a bilayer of WSSe (Se-W-S from the bottom) on WSSe (S-W-Se from the bottom) sliding from AbA BcB to AbA CaC stacking, at -4% biaxial strain, sites lettered from the bottom, anions in capitals by optB86b-vdW (remark: not checked against measurements; sensitive to the choice of valence shells) → energy of a shear domain wall (Frenkel-Kontorova model) 0.972 eV/nm, energy of a tensile domain wall (Frenkel-Kontorova model) 1.522 eV/nm, width of a tensile domain wall (Frenkel-Kontorova model) 8.29 nm